DFT results

r2SCAN run on La₂Ni₄ScTh [Pm, monoclinic] finished: magnetic moment per atom = 0.00 μB/atom
r2SCAN+U run on K18Ni10Sn11O40 [P1] finished: elastic shear modulus = 55 GPa, Young's modulus E = 140 GPa
r2SCAN run on Ru₃SbSc₄Sr [P4/nmm, tetragonal] finished: ⟨γ⟩_Wulff = 0.77 J m-2, relative area of the most exposed facet family in the Wulff construction = 65 %, flatness of the Wulff construction = 3.73, elongation of the equilibrium morphology = 1, degree of sphericity of the equilibrium crystal habit = 0.70, ΔE_f (5 nm particle) = -0.601 eV atom⁻¹
r2SCAN run on AsPd₃S₃Se₂ [P2₁2₁2₁, orthorhombic] finished: formation enthalpy = -0.31 eV atom⁻¹
r2SCAN run on AlO₃Rb₃ [P1̄, triclinic] finished: density ρ = 3.81 g cm⁻³, E_hull (compound itself excluded from the hull) = 10 meV/atom, cohesive energy per atom = 4.15 eV atom⁻¹
r2SCAN run on PbSe₂Sr [Fd3̄m, cubic], (210) surface plane finished: E_surf = 0.44 J m-2
r2SCAN+rVV10 run on In₂ScSe₆Tl₃ [I4/mcm, tetragonal], (110) surface plane finished: ionization potential (IP) = 5.02 eV
PBEsol run on Ge17Se2 [R-3m] finished: average volume per atom = 23.2 Å³/atom